Crystal	Case	Method	Remark	Result
Ru(0001), with a quarter layer of O in hcp hollows (2×2)	C atom (bonded to H and 2 C; one of 3 alike) of intact adsorbed pyridine, coverage 0.99 per nm²	PBEsol ΔSCF on r2SCAN+rVV10 geometries	its lab check passed, but had no case like this	C 1s core-level binding energy (CLBE, Fermi-level reference, aligned to one measured peak) 284.72 eV
SiO2(101) (α-cristobalite, OSiMe3: 2.4 nm⁻², OH: 2.4 nm⁻²)	surface C atom (bonded to 3 H, and to O of the adsorbate; 1.5 Å below the adsorbate-free surface's top heavy atom) beside reacted atomic O (turned into CH3O (with CH3 from the slab, on Si)), coverage 0.61 per nm²	PBEsol ΔSCF on r2SCAN+rVV10 geometries	its lab check passed, but had no case like this; one of several forms of this termination; other products may be lower	C 1s core-level binding energy (CLBE, from the surface's pre-adsorption vacuum level, aligned to one measured peak) 291.33 eV
pristine C54 TiSi2(001)	C atom (bonded to H, O and 2 C) of intact adsorbed iPrOH, coverage 0.64 per nm²	RPBE ΔSCF on r2SCAN+rVV10 geometries	its lab check passed, but had no case like this; the thin slab distorts; the surface is metastable, as it has a lower form	C 1s core-level binding energy (CLBE, Fermi-level reference, aligned to one measured peak) 287.46 eV
gaseous 2,2,6,6-tetramethyl-3,5-heptanedione (enol) (Hthd)	C atom (bonded to 3 H and C; C-C 1.54 Å; the higher in binding energy of 2 such; one of 2 alike), isolated molecule	HSE06 ΔSCF on r2SCAN+rVV10 geometries	-	C 1s ionization potential (IP, relative to vacuum, aligned to one experimental line) 290.47 eV; XPS chemical shift of C 1s vs. C bonded to 4 H in CH4(g) -0.37 eV